Calculated properties

ordered In$_{0.5}$Ga$_{0.25}$Al$_{0.25}$P in No. 8, C on the P site (CP) (site 4 of 8), x_C = 12.5%; DFT (PBEsol); lattice parameter along the a axis 25.90 Å; b-axis lattice constant 3.831 Å; lattice parameter c 6.870 Å; doped-site bond distance d$_{avg}$, averaged over the 4 nearest neighbours 2.118 Å; change in cell volume per atom -6.457 %
MgPb3Se4 in R-3m; DFT (r2SCAN); lattice parameter along the a axis 4.231 Å; lattice parameter c 42.11 Å
TaSiC$_2$ in No. 156, P on the C site (PC) (site 4 of 6), 1 out of 18; DFT (PBE); lattice parameter along the a axis 3.238 Å; lattice parameter c 16.81 Å; doped-site bond distance d$_{avg}$, averaged over the 4 nearest neighbours 2.323 Å; change in cell volume per atom 2.248 %
ordered WS$_{0.5}$Se$_{0.5}$Te in No. 156; r2SCAN+rVV10; lattice parameter along the a axis 3.380 Å; lattice parameter c 13.57 Å
CuAu$_7$ in No. 12; DFT (PBE); lattice parameter along the a axis 9.751 Å; b-axis lattice constant 2.966 Å; lattice parameter c 9.827 Å
PdPtGeSi in No. 31; DFT (PBEsol); lattice parameter along the a axis 3.568 Å; b-axis lattice constant 5.698 Å; lattice parameter c 6.054 Å; volumetric mass density 10.86 g/cm³; mean nearest-neighbour distance 2.450 Å; closest atom–atom distance 2.418 Å
VTaC2 in R-3m; DFT-LDA; lattice parameter along the a axis 3.035 Å; lattice parameter c 14.68 Å; volumetric mass density 10.89 g/cm³; mean nearest-neighbour distance 2.118 Å; closest atom–atom distance 2.098 Å
wurtzite beryllium monoxide in No. 186, Li on the Be site (LiBe), 6.25% Li doping, +2.4% biaxial strain in the (0001) plane; DFT (PBE); lattice parameter along the a axis 2.779 Å; lattice parameter c 4.392 Å; doped-site bond distance d$_{avg}$, averaged over the 4 nearest neighbours 1.873 Å; change in cell volume per atom 0.545 %
manganese aluminium boride MAB phase in No. 65, Mo on the Mn site (MoMn), x_Mo = 25%; DFT (PBEsol); lattice parameter along the a axis 2.912 Å; b-axis lattice constant 11.11 Å; lattice parameter c 2.933 Å; doped-site bond distance d$_{avg}$, averaged over the 6 nearest neighbours 2.224 Å; change in cell volume per atom 7.380 %
Ge$_2$Si in No. 8; DFT (PBEsol); lattice parameter along the a axis 6.854 Å; b-axis lattice constant 11.88 Å; lattice parameter c 3.957 Å
InTe in Fm-3m, Se substituting for Te, 1 in 16; DFT (PBE); lattice parameter along the a axis 6.268 Å; doped-site bond distance d$_{avg}$, averaged over the 6 nearest neighbours 3.041 Å; change in cell volume per atom -0.939 %
nickel diselenide in No. 205, B on the Se site (BSe), 1 out of 16; DFT (PBEsol); lattice parameter along the a axis 5.777 Å; doped-site bond distance d$_{avg}$, averaged over the 4 nearest neighbours 2.167 Å; change in cell volume per atom -2.785 %
LiAg, (110) film, about 13 Å thick; DFT (PBE); lattice parameter along the a axis 3.176 Å; b-axis lattice constant 4.492 Å; mean nearest-neighbour distance 2.728 Å; distance between the outermost atomic planes 11.61 Å
Li2CrO3 in C2/c; DFT (PBE); lattice parameter along the a axis 9.022 Å; b-axis lattice constant 5.796 Å; lattice parameter c 5.319 Å; volumetric mass density 3.095 g/cm³; mean nearest-neighbour distance 1.851 Å; β angle of the conventional unit cell 118.5 degrees
ordered In$_{0.25}$Ga$_{0.25}$Al$_{0.5}$N in No. 111; DFT (PBE); lattice parameter along the a axis 4.598 Å; lattice parameter c 4.593 Å
Ru$_2$YSi$_2$ in No. 139, Hf on the Y site (HfY), 1 out of 5; DFT (r2SCAN); lattice parameter along the a axis 4.150 Å; lattice parameter c 9.446 Å; doped-site bond distance d$_{avg}$, averaged over the 18 nearest neighbours 3.182 Å; change in cell volume per atom -1.750 %